DFT results

Within MACE-MPA-0 (machine-learned potential), YAlCu2O2Se2 (P4mm) is found to have an energy of formation of -1.6 eV per atom.
orthorhombic In₅AlP₅Sb (Pmm2, #25) (+2% uniaxial deformation along [100]) was studied in M08-SO, where its theoretical smallest direct gap equals 2.370 eV.
hexagonal Y₃InN₂ (P6₃/mmc, #194) was studied in WC, where its density of states within about 0.4 eV of the Fermi level equals 0.399 states/eV per atom.
CuAgGa2S3Te (Cm) was studied in DFT-HSE06, where its density equals 4.999 g/cm³, its mean distance to the nearest neighbour equals 2.381 Å, its lattice constant b equals 7.923 Å, its lattice constant c equals 6.957 Å and its β of the conventional cell equals 122.5 °.
Within r2SCAN+D3(BJ), orthorhombic HgBrI (Cmc2₁, #36) (at a pressure of 4 GPa) is found to have a median energy of the optical transitions of 5.046 eV.
Within MACE-MPA-0 (machine-learned potential), Ba2AuO2I (R-3m) is found to have a shear modulus (Hill average) of 12.60 GPa, a Young's modulus (Hill average) of 34.14 GPa, an elastic constant C11 of 57.13 GPa, an elastic constant C12 of 31.76 GPa, an elastic constant C13 of 26.40 GPa and an elastic constant C33 of 69.03 GPa.
hexagonal AuPb (P6₃/mmc, #194) was studied in HISS+SOC, where its lowest optical phonon at the zone centre (negative if imaginary) equals 56.65 cm⁻¹.
Within DFT-PBEsol, rhombohedral SrIn₂CdCl₆ (R3, #146) is found to have a mean electron mass of 0.93 electron masses.
rhombohedral Nb₇Ir (R3̄m, #166) was studied in SevenNet-l3i5 (machine-learned potential) (remark: without LO-TO splitting), where its top optical phonon equals 219 cm⁻¹.
Within DFT-HSE06, La2S2HF (P-6m2) is found to have an elastic constant C13 of 45.53 GPa, an elastic constant C33 of 124.1 GPa, an elastic constant C44 of 50.62 GPa, a Poisson's ratio (Hill average) of 0.257, a longitudinal speed of sound in a polycrystal of 5.411 km/s and a transverse speed of sound in a polycrystal of 3.095 km/s.
orthorhombic Ta₅MoSi₈ (Amm2, #38) was studied in PET-OMAD-S (machine-learned potential), where its volume equals 15 Å³ per atom.
Within vdW-DF-C09, triclinic IBrCl₂ (P1̄, #2) is found to have a lowest optical phonon at the zone centre (negative if imaginary) of 46.11 cm⁻¹.